TaHfSi2 [R-3m, #166], neutral native silicon interstitial (Si(i)), 28-atom cell, from the pure elements by r²SCAN+rVV10 (remark: doubtful: it includes the strain energy of another functional's geometry) => formation energy 1.86 eV
M'-type TaYO4, neutral oxygen-site vacancy (VO) (3-fold site), 24-atom cell, from the pure elements by PBEsol (remark: doubtful: it includes the strain energy of another functional's geometry) => formation energy 6.86 eV
Mo3WSe6Te2 [P3m1, #156], neutral antisite tellurium on the selenium sublattice (TeSe) (site 3 of 6), 36-atom cell, from the pure elements by PET-OMat-S (machine-learned potential) (remark: doubtful: it includes the strain energy of another functional's geometry) => formation energy 0.70 eV
MoSSe [P-6m2, #187], neutral antisite sulfur on the molybdenum sublattice (SMo) (next to 6 Se), 24-atom cell, from the pure elements by PBE+D3(BJ) => formation energy 5.01 eV